At the hybrid DFT (HSE06) level, an Au3Co2Hf3(10-10) slab in #189 (18.0 Å film) shows a work function of 3.83 eV.
According to HISS, an AlZr4As(101) slab in #124 (4.2 Å film) has a work function of 3.74 eV.
At the DFT-PBEsol level, a Bi_Ta center in a sheet of tantalum ditelluride (1 in 12) shows a work function of 4.97 eV.
According to HISS, a Mo3V5(110) slab in #123 (8.5 Å film) has a work function of 4.80 eV.
According to r²SCAN+rVV10, a silver difluoride(101) slab in #140 (11.1 Å film) (remark: doubtful: the cells may differ in a second way, such as a distortion that only some of them made, so their differences needn't come from the stated change) has a work function of 6.78 eV.
According to hybrid DFT (HSE06), a HfSc5N6(010) slab in #12 (9.5 Å film) has a work function of 2.11 eV.
At the DFT (r2SCAN) level, the (101) surface of tetragonal WO3 in P4/ncc (11.0 Å film) shows a work function of 5.97 eV. As measured, WO3 (P21/c) has a work function of 5.7 eV.
At the HISS+SOC level, an AuLa2Ge(110) slab in #225 (7.9 Å film) shows a work function of 3.17 eV.
At the N12 level, a (11-20) film of LaIrZn (about 11 Å thick, with Pt for the outermost Ir) shows a work function of 3.06 eV.
According to rev-vdW-DF2, a CuNiLaSi2(100) slab in #119 (8.2 Å film) has a work function of 4.08 eV.
At the GAM level, the (110) surface of TiNi3Zn2 in P4/mmm (5.8 Å film) shows a work function of 4.14 eV.
At the DFT-PBEsol level, a Ga2Pd4LaCa(11-20) slab in #187 (10.9 Å film) shows a work function of 3.66 eV.
According to hybrid DFT (HSE06), a Mo3W2Nb(010) slab in #65 (4.7 Å film) has a work function of 3.69 eV.
According to DFT-PBEsol, a Fe2GeO5(001) slab in #63 (4.7 Å film) has a work function of 5.52 eV.
At the vdW-DF3-opt2 level, a Pd7Ti(100) slab in #139 (9.7 Å film) shows a work function of 5.12 eV.
At the DFT-PBEsol level, a CoCuCsS2(100) slab in #119 (3.8 Å film) shows a work function of 4.04 eV.